Computed values

Within HSE06//r2SCAN+rVV10, initially bare anatase TiO2(101), after adsorbing 2.6 HBr per nm² (1.16 nm² cell) is found to have a shift of the vacuum level from the unmodified surface (against the potential deep in the slab) of 0.70 eV.

an isolated pair of neutral C and I atoms (lowest electronic state found, relative to the separate atoms) was studied in scalar-relativistic PBE0 (remark: not checked against measurements), where its interaction energy (1.1 Å apart) equals 41.17 eV, its interaction energy (1.2 Å apart) equals 24.81 eV, its interaction energy (1.3 Å apart) equals 14.04 eV, its interaction energy (1.4 Å apart) equals 7.094 eV, its interaction energy (1.5 Å apart) equals 2.703 eV and its interaction energy (1.6 Å apart) equals -0.008 eV.

Co-doped tetragonal (P42/nmc) HfO<sub>2</sub> with Co on 3.12% of cation sites and compensating vacancies on 1.56% of O sites (zero pressure, one Hf<sub>31</sub>CoO<sub>63</sub> SQS) was studied in DFT (LDA) (remark: the same calculation in r2SCAN+rVV10 missed its lab check), where its energy relative to the polar Pca21 phase equals 49.4 meV per formula unit.

the reaction CH3CH* → CH3C* + H* on Ru(10-15) was studied in optB88-vdW//rev-vdW-DF2 (remark: not checked against measurements), where its reaction energy (each species adsorbed separately) equals -0.45 eV.

the gas-phase dissociation Cu(acac)(PF3) → Cu(PF3) + acac (acac: acetylacetonato) was studied in B2GP-PLYP-D3(BJ)//ωB97X-D3(BJ) (remark: not checked against measurements), where its bond dissociation energy at 0 K equals 4.77 eV.

B(CH<sub>3</sub>)<sub>3</sub> + HCl → BCl(CH<sub>3</sub>)<sub>2</sub> + CH<sub>4</sub> (gas-phase protonolysis) was studied in transition-state theory with Eckart tunneling on PW6B95-D3(BJ)//ωB97X-D3(BJ) (remark: the same calculation in ωB97M-V missed its lab check on rates), where its log10 of the rate constant in cm³ molecule⁻¹ s⁻¹ (100 °C, high-pressure limit) equals -24.1, its log10 of the rate constant in cm³ molecule⁻¹ s⁻¹ (200 °C, high-pressure limit) equals -21.8, its log10 of the rate constant in cm³ molecule⁻¹ s⁻¹ (300 °C, high-pressure limit) equals -20.3 and its log10 of the rate constant in cm³ molecule⁻¹ s⁻¹ (400 °C, high-pressure limit) equals -19.1.

Within r2SCAN-D4//ωB97X-D3(BJ), dissociative electron attachment to gas-phase SeOCl<sub>2</sub> yielding SeOCl⁻ + Cl (remark: not checked against measurements; a ground state's spin is unsure) is found to have a thermochemical threshold energy at 0 K of 0.20 eV.

gaseous TiCp(OH)2 (name: (cyclopentadienyl)dihydroxotitanium) was studied in binary-encounter-Bethe (BEB) theory on Hartree-Fock orbitals with an ωB97M-V threshold (remark: not checked against measurements; Hartree-Fock's electronic state may differ from DFT's), where its total electron-impact ionization cross section at 50 eV equals 16.7 Å², its total electron-impact ionization cross section at 70 eV equals 17.8 Å², its total electron-impact ionization cross section at 100 eV equals 17.6 Å², its total electron-impact ionization cross section at 200 eV equals 14.4 Å², its total electron-impact ionization cross section at 500 eV equals 8.63 Å² and its total electron-impact ionization cross section at 1000 eV equals 5.29 Å².

A Fe interstitial defect complexed with a H interstitial defect in Si (charge +1, spin 1, about Cs symmetry, nucleus: Si with 1 H at 1.72 Å, 1 Fe at 2.30 Å and 4 Si at 2.35 to 2.55 Å, 2.3 Å from the atom with the most spin) was studied in DFT-HSE06, where its net spin on the atom (in its Voronoi cell) equals -0.040 electrons, its net s spin on the atom (in its PAW sphere) equals -0.006 electrons, its net p spin on the atom (in its PAW sphere) equals 0.005 electrons and its net d spin on the atom (in its PAW sphere) equals -0.015 electrons.

vacant O site in amorphous In–Ga–Zn oxide (In:Ga:Zn = 3:2:1) (number of atoms: 174, sample index: 7) was studied in HISS + transition-state theory with r2SCAN prefactors (remark: a learned potential made the glass; not checked against measurements), where its activation energy of the defect's diffusivity (charge +2, 100 to 400 °C) equals 1.30 eV and its log10 of the diffusivity's Arrhenius prefactor in cm²/s (charge +2, 100 to 400 °C) equals -1.6.

An O atom (of a hydroxyl; neighbours Ga at 1.92 Å (which has 4 O), Zn at 1.96 Å (4 O), Zn at 2.39 Å (5 O); H at 0.974 Å; 0.97 Å from the defect) at interstitial H (charge +1; as a hydroxyl; nearest metals Zn at 2.3 Å, Ga at 2.4 Å, Zn at 2.8 Å, Zn at 2.9 Å and Zn at 3.1 Å) in amorphous InGaZnO4 of low density (5.53 g/cm³) (1 eV broadening, energy scale calibrated to ZnO's measured peak) was studied in r2SCAN with a full core hole (remark: not checked against measurements; a learned potential made the glass), where its peak cross-section of the O K-edge absorption (1st of 2 peaks) equals 1.79 Mb and its peak cross-section of the O K-edge absorption (2nd of 2 peaks) equals 1.06 Mb.

Zn on Al's site next to a vacancy of O in α-Al2O3 in R-3c (charge +1, atom: O with 3 Al at 1.80 to 1.97 Å and 1 Zn at 2.10 Å, 2.1 Å from the defect) was studied in r2SCAN ΔSCF (remark: such values missed their lab check), where its core-level O 1s binding-energy shift (relative to the perfect crystal) equals 0.10 eV, its initial-state part of the O 1s shift (relative to the perfect crystal) equals 0.36 eV and its final-state (screening) part of the O 1s shift (relative to the perfect crystal) equals -0.26 eV.

the iron–nickel neutral-atom pair in isolation (lowest-lying state found, measured from the free-atom dissociation limit) was studied in scalar-relativistic Hartree-Fock (remark: not checked against measurements), where its interaction energy (0.6 Å apart) equals 594.4 eV, its interaction energy (0.7 Å apart) equals 329.5 eV, its interaction energy (0.8 Å apart) equals 194.0 eV, its interaction energy (0.9 Å apart) equals 118.9 eV, its interaction energy (1 Å apart) equals 75.36 eV and its interaction energy (1.1 Å apart) equals 49.62 eV.

Within harmonic transition-state theory on r2SCAN+rVV10//rev-vdW-DF2, *N<sub>2</sub>H<sub>4</sub> → *NH<sub>2</sub>NH + *H on Mo(110) predosed with fluorine to 7.1 atoms nm⁻² (1.12 nm² surface supercell) (remark: the same calculation in rev-vdW-DF2 missed its lab check on clean surfaces' barriers; the layer rearranges into a higher form than its reference, and a lower one may exist; any barrier to entering the layer is left out) is found to have a log10 of the reaction probability per collision from the gas (300 °C, if the layer doesn't block it) of 0.0.

Within DFT-r2SCAN, an H atom (neighbours Ga at 1.69 Å (which has 3 O), In at 1.99 Å (5 O); nearest O at 2.73 and 2.76 Å) at an O vacancy holding one H (charge +1; as H on metal; the missing O was bonded to 2 In and 2 Ga; nearest metals Ga at 2.0 Å, In at 2.1 Å, Ga at 2.3 Å, In at 2.7 Å and Ga at 3.3 Å) in amorphous In-Ga oxide (In:Ga = 3:1) (remark: such values missed their lab check, which had only other elements; a learned potential made the glass) is found to have a quadrupole coupling C_Q of ²H of 0.066 MHz and a field-gradient asymmetry η of 0.23.

Within DFT-r2SCAN, glide by [010] on the (001) slip plane of titanium silicide (TiSi<sub>2</sub>) in Fddd (2.13 Å gap between the atomic planes sheared past each other, unit cell with b < a < c) is found to have a slip vector length of 4.778 Å.

Within DFT-r2SCAN, a Ru interstitial defect in o-HfO<sub>2</sub> in Pca2<sub>1</sub> (remark: the spin is unsure; a lower state may be missing) is found to have a unpaired electrons (charge +5) of 3, a unpaired electrons (charge +4) of 2, a unpaired electrons (charge +3) of 1, a unpaired electrons (charge +2) of 0.0, a unpaired electrons (charge 0) of 0.0 and a unpaired electrons (charge -2) of 0.0.

Within PBE0-D3(BJ)//ωB97X-D3(BJ), the gas-phase ion-pair formation e⁻ + Ta(NEt)H3 → Ta(NEt)H2⁺ + H⁻ + e⁻ (remark: not checked against measurements) is found to have a thermochemical threshold energy at 0 K of 9.72 eV.

an O₂Si≡Si• centre near the SiO<sub>2</sub>/Si(001) interface, model 2 (0.9 Å into the amorphous SiO2 from interface 1, total charge 0, reaction: Si• + HCl → Si-Cl + H) was studied in r2SCAN + transition-state theory with a kT/h prefactor (remark: one path at one site in one model; a route with other bond changes is lower; not checked against measurements), where its log10 of the zero-point-corrected forward rate per second (at 125 °C) equals 7.2, its log10 of the zero-point-corrected forward rate per second (at 400 °C) equals 9.8, its log10 of the zero-point-corrected reverse rate per second (at 125 °C) equals 7.7 and its log10 of the zero-point-corrected reverse rate per second (at 400 °C) equals 10.0.

the reaction CH2CHCHCH2* → CH2CHCCH2* + H* on Ir(211) was studied in harmonic transition-state theory on r2SCAN+rVV10//rev-vdW-DF2 (remark: the same calculation in rev-vdW-DF2 missed its lab check on barriers), where its log10 of the forward rate constant in s⁻¹ (200 °C) equals 5.4, its log10 of the forward rate constant in s⁻¹ (300 °C) equals 6.7, its log10 of the forward rate constant in s⁻¹ (400 °C) equals 7.6, its log10 of the backward rate constant in s⁻¹ (300 °C, per site at unit coverages) equals 7.1 and its log10 of the reaction probability per collision from the gas (300 °C) equals 0.0.

Within transition-state theory on optB88-vdW//r2SCAN+rVV10 (no better than guessing on published processes), the initial uptake of tricarbonyl(trimethylenemethane)ruthenium after the inhibitor butylamine (100 Pa; a layer with a one-molecule gap in each cell wherever it stays) on clean TiN(100) versus NH<sub>2</sub>/NH-terminated amorphous Si<sub>3</sub>N<sub>4</sub> (4.3 and 4.3 nm⁻², respectively) (gas-phase precursor at a pressure of 10 Pa) (remark: r2SCAN+rVV10 missed its lab check on sticking probabilities; first steps on ideal surfaces, not a film's selectivity; one patch of a glass that a learned potential made; the limits are for a further step that takes 1 s or no time; the slab has a lower form; this approach missed its lab check on selectivity; uptake on Si3N4 is rough; uptake on TiN(100) is rough) is found to have a lower limit of log10 of the uptake rate on TiN(100) over that on Si3N4 (150 °C) of -19.7, a lower limit of log10 of the uptake rate on TiN(100) over that on Si3N4 (250 °C) of -16.4, a lower limit of log10 of the uptake rate on TiN(100) over that on Si3N4 (350 °C) of -13.3, a upper limit of log10 of the uptake rate on TiN(100) over that on Si3N4 (150 °C) of -12.9, a upper limit of log10 of the uptake rate on TiN(100) over that on Si3N4 (250 °C) of -10.9 and a upper limit of log10 of the uptake rate on TiN(100) over that on Si3N4 (350 °C) of -8.8.

W(CH<sub>2</sub>)(ads) on W(110) was studied in optB88-vdW//rev-vdW-DF2 (remark: the same calculation in rev-vdW-DF2 missed its lab check), where its formation energy (against W(s), CH4(g) and H2(g)) equals 1.76 eV.

Within PW6B95-D3(BJ)//ωB97X-D3(BJ), the reactant complex of the gas-phase reaction Hf(CH3O)(MeCp)2(CH3) + HOSiH2OSiH2OH → Hf(OSiH2OSiH2OH)(MeCp)2(CH3) + CH3OH (singlet; second reactant: a molecular model of a pair of neighbouring silanols; surface modeled: silica) (remark: not checked against measurements) is found to have an enthalpy at 298 K relative to the separated reactants of -54.1 kJ/mol.

The etch reaction CuCl2(s) + 2 THF(g) → CuCl2(THF)2(g) of CuCl<sub>2</sub> in its bulk form in C2/m was studied in r2SCAN+rVV10, where its overall reaction energy per atom removed equals 0.32 eV.

The Ta-O pair (Ta on Al's site and interstitial O) in Al in Fm-3m (108-site supercell, 3.49 Å apart, sharing 2 host neighbours, O beside 4 Al) was studied in DFT-r2SCAN, where its shortest O-Al distance equals 1.83 Å.

Within harmonic transition-state theory on rev-vdW-DF2, the reaction Mo((CH3)3CN)(N(CH3)2)2* → Mo(N(CH3)2)2* + (CH3)3CN* on Si-terminated hexagonal MoSi2(10-11) (remark: this method missed its lab check on barriers; the saddle has no imaginary mode on a rigid slab) is found to have a log10 of the forward rate constant in s⁻¹ (200 °C) of 8.6, a log10 of the forward rate constant in s⁻¹ (300 °C) of 9.4, a log10 of the forward rate constant in s⁻¹ (400 °C) of 9.9 and a log10 of the backward rate constant in s⁻¹ (300 °C, per site at unit coverages) of 0.9.

A Ga atom (bonded to 4 O; 3.93 Å from the defect) at an O vacancy holding two H (charge 0; as two H on metals; the missing O was bonded to 3 Ga; nearest metals Ga at 2.0 Å, Ga at 2.0 Å, Ga at 2.5 Å, Ga at 3.2 Å and Ga at 3.6 Å) in a-InGaO (In:Ga = 1:5) was studied in HSE06 on r2SCAN geometries (remark: such values missed their lab check; a learned potential made the glass), where its quadrupole coupling C_Q of ⁷¹Ga equals -14.4 MHz.

LaAg3Al2 in P6/mmm (r2SCAN structure) was studied in PBEsol + Boltzmann transport with a constant mean free path (remark: the same calculation in r2SCAN missed its lab check), where its ordinary weak-field Hall coefficient at 295 K (negative if electron-like) (field along a) equals 1.40 ×10⁻¹⁰ m³/C, its ordinary weak-field Hall coefficient at 295 K (negative if electron-like) (field along c) equals 3.53 ×10⁻¹⁰ m³/C and its ordinary weak-field Hall coefficient at 295 K (negative if electron-like) (averaged over directions) equals 2.11 ×10⁻¹⁰ m³/C.

Within CCSD(T)//ωB97X-D3(BJ), dissociative electron attachment to gas-phase TeHI yielding TeH⁻ + I (remark: not checked against measurements) is found to have a thermochemical threshold energy at 0 K of -0.49 eV.

Within r2SCAN+rVV10, AlMe3 adsorbed on fluorinated rutile GeO2(110), with 5.6 terminal F and 5.6 bridging F per nm² (coverage 0.93 per nm², reacted: split into AlCH3 (on F and O) and C2H6 (unbound), 2 Al-C bonds opened and 1 C-C bond formed) (remark: electrons probably enter the slab's conduction band, so it's sensitive to the cell and method) is found to have a nonlocal dispersion term of the adsorption energy of -0.33 eV.

C on O's site next to Ge on In's site in bixbyite In2O3 in Ia-3 (charge +3, C1 symmetry, local vibrational mode: the highest of 4, mainly a stretch of O-C) was studied in DFT-r2SCAN (remark: its lab check passed, but had no case like this), where its isotope shift of the harmonic wavenumber (¹³C in place of ¹²C at the defect's C) equals -36.2 cm-1 and its isotope shift of the harmonic wavenumber (¹⁸O in place of ¹⁶O at an O 1.28 Å from the defect's C) equals -24.5 cm-1.

Within rev-vdW-DF2//r2SCAN+rVV10, gaseous GaFBr2 (remark: only r2SCAN+rVV10 has a lab check's verdict) is found to have a dimerisation energy (per dimer, negative if bound) of -1.37 eV.